mBEEF gives Cl4Cu2KLi (001) (space group I222) (16.0 Å thick film) (remark: doubtful: the result may owe much to the strain of another method's geometry) an electron affinity of 2.78 eV.

DFT-PBEsol predicts that Ba2PSbSn (100) (space group P21/m) (22.1 Å thick film) has an electron affinity of 2.87 eV.

rVV10 predicts that a sheet of HgI2 (space group I41/amd) (1 layer) has an electron affinity of 4.72 eV.

DFT (LDA) predicts that the (11-20) surface of KZnP (space group P-6m2) (8.1 Å film) has an electron affinity of 2.32 eV.

DFT (LDA) predicts that the (11-20) surface of Cd4ZnSeTe4 (space group R3m) (8.9 Å film) has an electron affinity of 4.14 eV.

DFT-HSE06 predicts that Hf2O6Ti (001) (space group P42/mnm) (18.7 Å thick film) has an electron affinity of 1.52 eV.

DFT-HSE06 gives Bi2Mg6N (111) (space group Fm-3m) (10.4 Å thick film) an electron affinity of 3.30 eV.

rMS-RPBEl predicts that a two-dimensional (2D) nanosheet of S2Sb2Te (space group R-3m) (layer number N = 1) has an electron affinity of 4.58 eV.